DFT results

With r²SCAN+U, we obtain for MnVF5·2H2O in Imma, orthorhombic a theoretical direct band gap of 1.83 eV.
Calculations on tin fluoride (Sn3F8) in P21/c, monoclinic with r²SCAN+rVV10 yield a theoretical direct band gap of 3.91 eV and a theoretical SOC-corrected band gap of 3.75 eV.